Computed values

r2SCAN+D4 predicts that monoclinic As₂TeSe₂ (space group No. 14) has a net moment of 0.0 μB/atom.